Relaxed structures from a DFT study of the step BH3(g) → BH2* + H* (at the two atoms of one dimer (bare Si and bare Si)) on clean Si0.5Ge0.5(001)-2×1

They can include metastable forms, forms that only their symmetry keeps from distorting, and reference structures, such as a clean host or a free molecule. Many lattices were held, and may come from another functional. Learned potentials proposed many of the starting structures, and made any amorphous part.

A slab (1 B, 55 Ge, 35 H and 57 Si atoms), relaxed in r2SCAN+rVV10 with the first 64 atoms held:
148
Lattice="15.6879 0 0 0 15.6879 0 0 0 22" pbc="T T F"
H 1.961 0.828 4.782
H 5.883 0.79 4.75
H 9.805 0.828 4.782
H 13.727 0.79 4.75
H 1.961 3.094 4.782
H 5.883 3.132 4.75
H 9.805 3.094 4.782
H 13.727 3.132 4.75
H 1.961 4.75 4.782
H 5.883 4.75 4.782
H 9.805 4.712 4.75
H 13.727 4.712 4.75
H 1.961 7.016 4.782
H 5.883 7.016 4.782
H 9.805 7.054 4.75
H 13.727 7.054 4.75
H 1.961 8.634 4.75
H 5.883 8.634 4.75
H 9.805 8.634 4.75
H 13.727 8.672 4.782
H 13.727 10.938 4.782
H 1.961 10.976 4.75
H 5.883 10.976 4.75
H 9.805 10.976 4.75
H 1.961 12.594 4.782
H 5.883 12.594 4.782
H 9.805 12.556 4.75
H 13.727 12.594 4.782
H 1.961 14.86 4.782
H 5.883 14.86 4.782
H 9.805 14.898 4.75
H 13.727 14.86 4.782
Si 1.961 1.961 5.75
Ge 5.883 1.961 5.75
Si 9.805 1.961 5.75
Ge 13.727 1.961 5.75
Si 1.961 5.883 5.75
Si 5.883 5.883 5.75
Ge 9.805 5.883 5.75
Ge 13.727 5.883 5.75
Ge 1.961 9.805 5.75
Ge 5.883 9.805 5.75
Ge 9.805 9.805 5.75
Si 13.727 9.805 5.75
Si 1.961 13.727 5.75
Si 5.883 13.727 5.75
Ge 9.805 13.727 5.75
Si 13.727 13.727 5.75
Si 0 1.961 7.137
Ge 3.922 1.961 7.137
Si 7.844 1.961 7.137
Ge 11.766 1.961 7.137
Ge 0 5.883 7.137
Si 3.922 5.883 7.137
Ge 7.844 5.883 7.137
Ge 11.766 5.883 7.137
Ge 0 9.805 7.137
Si 3.922 9.805 7.137
Si 7.844 9.805 7.137
Si 11.766 9.805 7.137
Ge 0 13.727 7.137
Ge 3.922 13.727 7.137
Si 7.844 13.727 7.137
Si 11.766 13.727 7.137
Si 7.824 0 8.481
Si 15.628 0.033 8.51
Si 3.975 3.949 8.481
Ge 7.83 3.892 8.531
Si 11.844 3.922 8.526
Ge 15.642 3.892 8.542
Ge 3.902 7.846 8.52
Si 15.656 7.844 8.523
Ge 7.815 7.872 8.54
Ge 11.776 7.877 8.542
Ge 3.96 11.738 8.531
Si 7.862 11.764 8.465
Si 11.794 11.767 8.468
Si 15.684 11.767 8.517
Ge 3.908 -0.001 8.574
Ge 11.78 15.655 8.563
Si 1.877 0.029 9.821
Ge 2.022 3.884 9.814
Ge 9.866 3.877 9.834
Si 1.898 7.876 9.819
Si 9.788 7.889 9.846
Si 1.951 11.738 9.793
Si 9.825 11.763 9.752
Si 9.743 15.656 9.829
Si 13.743 0.007 9.988
Ge 5.867 3.922 10.004
Si 13.715 3.904 9.998
Ge 5.853 7.857 10.028
Ge 13.749 7.87 10.014
Ge 5.96 11.762 9.978
Ge 13.741 11.779 9.959
Ge 5.908 15.681 10.001
Si 1.944 9.823 11.127
Si 9.834 9.85 11.107
Ge 1.945 13.718 11.141
Si 9.791 13.684 11.108
Si 1.964 1.928 11.18
Si 9.795 1.898 11.171
Ge 1.954 5.899 11.183
Ge 9.856 5.903 11.167
Si 13.717 1.96 11.357
Si 13.753 9.837 11.424
Si 13.773 13.758 11.376
Ge 5.839 1.957 11.488
Ge 5.871 5.887 11.492
Ge 13.748 5.858 11.466
Ge 5.876 9.823 11.494
Ge 5.915 13.711 11.485
Si 0.107 9.752 12.643
Ge 11.698 13.601 12.629
Ge 0.052 1.911 12.691
Si 3.756 2.035 12.729
Ge 11.697 2.098 12.704
Si 8.02 9.836 12.659
Si 3.741 9.903 12.688
Ge 11.666 9.894 12.669
Si 3.813 13.569 12.721
Si 0.055 13.83 12.713
Si 8.017 13.813 12.716
Ge 7.96 1.806 12.766
Ge 11.666 5.824 12.801
Si 0.102 6.018 12.764
Ge 7.975 5.955 12.781
Ge 3.818 5.765 12.864
Si 0.948 11.8 13.411
Si 0.957 3.973 13.486
Si 2.873 7.865 13.45
Si 8.947 11.821 13.466
Ge 2.927 15.631 13.519
Ge 10.782 15.677 13.497
Ge 8.946 3.881 13.625
Si 11.096 7.896 13.881
Si 8.645 7.954 13.933
Si 0.637 7.921 14.097
Si 8.486 15.605 14.219
Si 11.249 3.919 14.262
Ge 3.242 11.738 14.275
Ge 11.235 11.771 14.308
Ge 0.522 15.675 14.31
Ge 3.239 3.828 14.37
H 11.601 7.969 15.29
B 9.138 8.001 15.814
H 9.356 9.049 16.343
H 9.319 6.976 16.399

A slab (1 B, 55 Ge, 35 H and 57 Si atoms), relaxed in rev-vdW-DF2 with the first 64 atoms held:
148
Lattice="15.6879 0 0 0 15.6879 0 0 0 22" pbc="T T F"
H 1.961 0.828 4.782
H 5.883 0.79 4.75
H 9.805 0.828 4.782
H 13.727 0.79 4.75
H 1.961 3.094 4.782
H 5.883 3.132 4.75
H 9.805 3.094 4.782
H 13.727 3.132 4.75
H 1.961 4.75 4.782
H 5.883 4.75 4.782
H 9.805 4.712 4.75
H 13.727 4.712 4.75
H 1.961 7.016 4.782
H 5.883 7.016 4.782
H 9.805 7.054 4.75
H 13.727 7.054 4.75
H 1.961 8.634 4.75
H 5.883 8.634 4.75
H 9.805 8.634 4.75
H 13.727 8.672 4.782
H 13.727 10.938 4.782
H 1.961 10.976 4.75
H 5.883 10.976 4.75
H 9.805 10.976 4.75
H 1.961 12.594 4.782
H 5.883 12.594 4.782
H 9.805 12.556 4.75
H 13.727 12.594 4.782
H 1.961 14.86 4.782
H 5.883 14.86 4.782
H 9.805 14.898 4.75
H 13.727 14.86 4.782
Si 1.961 1.961 5.75
Ge 5.883 1.961 5.75
Si 9.805 1.961 5.75
Ge 13.727 1.961 5.75
Si 1.961 5.883 5.75
Si 5.883 5.883 5.75
Ge 9.805 5.883 5.75
Ge 13.727 5.883 5.75
Ge 1.961 9.805 5.75
Ge 5.883 9.805 5.75
Ge 9.805 9.805 5.75
Si 13.727 9.805 5.75
Si 1.961 13.727 5.75
Si 5.883 13.727 5.75
Ge 9.805 13.727 5.75
Si 13.727 13.727 5.75
Si 0 1.961 7.137
Ge 3.922 1.961 7.137
Si 7.844 1.961 7.137
Ge 11.766 1.961 7.137
Ge 0 5.883 7.137
Si 3.922 5.883 7.137
Ge 7.844 5.883 7.137
Ge 11.766 5.883 7.137
Ge 0 9.805 7.137
Si 3.922 9.805 7.137
Si 7.844 9.805 7.137
Si 11.766 9.805 7.137
Ge 0 13.727 7.137
Ge 3.922 13.727 7.137
Si 7.844 13.727 7.137
Si 11.766 13.727 7.137
Si 7.836 0 8.498
Si 15.631 0.041 8.533
Si 3.975 3.957 8.498
Ge 3.893 7.845 8.544
Si 7.867 11.762 8.472
Si 11.785 11.768 8.481
Si 15.683 11.768 8.539
Ge 7.834 3.886 8.561
Si 11.85 3.922 8.553
Ge 15.644 3.888 8.575
Si 15.661 7.843 8.551
Ge 7.821 7.877 8.576
Ge 11.771 7.883 8.574
Ge 3.952 11.732 8.563
Ge 11.781 15.649 8.596
Ge 3.905 15.686 8.611
Si 1.935 11.739 9.843
Si 9.816 11.761 9.783
Si 1.869 0.037 9.877
Ge 2.034 3.89 9.877
Ge 9.876 3.861 9.895
Si 1.892 7.884 9.874
Si 9.791 7.89 9.916
Si 9.741 15.651 9.884
Si 13.754 0.011 10.024
Si 13.71 3.903 10.038
Ge 5.973 11.757 10.016
Ge 13.735 11.783 9.989
Ge 5.924 15.678 10.047
Ge 5.859 3.92 10.051
Ge 5.847 7.863 10.082
Ge 13.754 7.877 10.06
Si 1.936 9.83 11.187
Si 9.832 9.863 11.17
Ge 1.942 13.719 11.225
Si 9.784 13.672 11.162
Si 1.967 1.926 11.257
Si 9.794 1.879 11.259
Ge 1.961 5.915 11.287
Ge 9.859 5.895 11.261
Si 13.718 1.961 11.397
Si 13.783 13.768 11.418
Ge 13.752 5.855 11.533
Si 13.758 9.848 11.482
Ge 5.829 1.954 11.568
Ge 5.863 5.886 11.573
Ge 5.87 9.83 11.577
Ge 5.923 13.703 11.562
Si 0.101 9.755 12.714
Si 8.03 9.849 12.745
Ge 11.706 13.587 12.689
Ge 0.039 1.919 12.772
Si 3.744 2.024 12.826
Ge 11.72 2.124 12.801
Si 3.719 9.897 12.768
Ge 11.671 9.924 12.755
Si 3.82 13.529 12.825
Si 0.029 13.848 12.808
Si 8.032 13.815 12.803
Ge 7.958 1.785 12.88
Ge 11.679 5.817 12.923
Ge 7.968 5.952 12.906
Si 0.088 6.051 12.876
Ge 3.835 5.735 13.023
Si 2.844 7.852 13.544
Si 0.931 11.811 13.5
Si 0.949 3.999 13.588
Si 8.974 11.826 13.579
Ge 2.908 15.602 13.631
Ge 10.776 15.681 13.598
Ge 8.987 3.87 13.773
Si 11.108 7.915 13.986
Si 8.639 7.977 14.047
Si 0.592 7.952 14.248
Si 11.326 3.917 14.449
Ge 3.241 11.71 14.436
Si 8.456 15.576 14.38
Ge 11.286 11.787 14.474
Ge 0.466 15.684 14.466
Ge 3.234 3.781 14.557
H 11.644 8.008 15.398
B 9.19 8.041 15.914
H 9.416 9.103 16.431
H 9.378 7.012 16.507

A slab (1 B, 55 Ge, 35 H and 57 Si atoms), relaxed in PBEsol with the first 64 atoms held:
148
Lattice="15.6879 0 0 0 15.6879 0 0 0 22" pbc="T T F"
H 1.961 0.828 4.782
H 5.883 0.79 4.75
H 9.805 0.828 4.782
H 13.727 0.79 4.75
H 1.961 3.094 4.782
H 5.883 3.132 4.75
H 9.805 3.094 4.782
H 13.727 3.132 4.75
H 1.961 4.75 4.782
H 5.883 4.75 4.782
H 9.805 4.712 4.75
H 13.727 4.712 4.75
H 1.961 7.016 4.782
H 5.883 7.016 4.782
H 9.805 7.054 4.75
H 13.727 7.054 4.75
H 1.961 8.634 4.75
H 5.883 8.634 4.75
H 9.805 8.634 4.75
H 13.727 8.672 4.782
H 13.727 10.938 4.782
H 1.961 10.976 4.75
H 5.883 10.976 4.75
H 9.805 10.976 4.75
H 1.961 12.594 4.782
H 5.883 12.594 4.782
H 9.805 12.556 4.75
H 13.727 12.594 4.782
H 1.961 14.86 4.782
H 5.883 14.86 4.782
H 9.805 14.898 4.75
H 13.727 14.86 4.782
Si 1.961 1.961 5.75
Ge 5.883 1.961 5.75
Si 9.805 1.961 5.75
Ge 13.727 1.961 5.75
Si 1.961 5.883 5.75
Si 5.883 5.883 5.75
Ge 9.805 5.883 5.75
Ge 13.727 5.883 5.75
Ge 1.961 9.805 5.75
Ge 5.883 9.805 5.75
Ge 9.805 9.805 5.75
Si 13.727 9.805 5.75
Si 1.961 13.727 5.75
Si 5.883 13.727 5.75
Ge 9.805 13.727 5.75
Si 13.727 13.727 5.75
Si 0 1.961 7.137
Ge 3.922 1.961 7.137
Si 7.844 1.961 7.137
Ge 11.766 1.961 7.137
Ge 0 5.883 7.137
Si 3.922 5.883 7.137
Ge 7.844 5.883 7.137
Ge 11.766 5.883 7.137
Ge 0 9.805 7.137
Si 3.922 9.805 7.137
Si 7.844 9.805 7.137
Si 11.766 9.805 7.137
Ge 0 13.727 7.137
Ge 3.922 13.727 7.137
Si 7.844 13.727 7.137
Si 11.766 13.727 7.137
Si 7.825 0 8.483
Si 15.623 0.036 8.512
Ge 7.83 3.888 8.536
Si 11.853 3.921 8.527
Si 3.979 3.952 8.482
Ge 3.899 7.844 8.525
Si 15.654 7.843 8.531
Ge 3.962 11.737 8.538
Si 7.862 11.764 8.457
Si 11.796 11.769 8.464
Si 15.684 11.768 8.518
Ge 15.647 3.89 8.552
Ge 7.823 7.874 8.56
Ge 11.765 7.879 8.557
Ge 3.902 15.686 8.585
Ge 11.776 15.653 8.573
Si 9.822 11.763 9.739
Si 1.867 0.026 9.833
Ge 2.031 3.88 9.831
Ge 9.874 3.855 9.835
Si 1.895 7.87 9.831
Si 1.947 11.731 9.799
Si 9.739 15.648 9.846
Si 9.79 7.887 9.896
Si 13.744 0.011 9.994
Ge 5.865 3.922 10.016
Si 13.718 3.904 10.004
Ge 5.849 7.862 10.044
Ge 13.744 7.875 10.027
Ge 5.97 11.762 9.984
Ge 13.743 11.786 9.959
Ge 5.91 15.68 10.011
Si 1.944 9.817 11.132
Si 9.833 9.876 11.13
Si 9.789 13.668 11.114
Si 1.962 1.921 11.198
Si 9.797 1.885 11.194
Ge 1.959 5.899 11.221
Ge 9.852 5.87 11.2
Ge 1.94 13.709 11.163
Si 13.718 1.963 11.36
Si 13.762 9.852 11.43
Si 13.781 13.765 11.379
Ge 5.831 1.955 11.505
Ge 5.866 5.887 11.513
Ge 13.76 5.857 11.479
Ge 5.877 9.831 11.513
Ge 5.915 13.709 11.501
Si 0.114 9.768 12.643
Ge 11.703 13.585 12.631
Ge 0.049 1.934 12.703
Si 3.747 2.031 12.749
Ge 11.709 2.125 12.726
Si 8.02 9.845 12.685
Si 3.734 9.905 12.694
Ge 11.684 9.981 12.693
Si 3.814 13.532 12.744
Si 8.02 13.832 12.727
Si 0.043 13.873 12.742
Ge 7.957 1.792 12.786
Ge 11.686 5.76 12.838
Ge 7.965 5.964 12.824
Si 0.098 6.069 12.802
Ge 3.828 5.739 12.92
Si 2.848 7.854 13.425
Si 0.966 11.834 13.382
Si 0.977 4.012 13.469
Si 8.962 11.837 13.462
Ge 2.909 15.609 13.514
Ge 10.768 15.683 13.472
Ge 8.958 3.877 13.645
Si 10.957 7.9 13.651
Si 8.628 7.972 13.957
Si 0.625 7.965 14.151
Ge 3.235 11.717 14.321
Si 8.485 15.599 14.261
Ge 0.514 0.02 14.351
Ge 3.229 3.801 14.428
Si 11.264 3.895 14.355
Ge 11.236 11.811 14.39
H 11.156 7.986 15.284
B 9.816 8.016 15.603
H 9.8 9.092 16.159
H 9.768 6.996 16.252
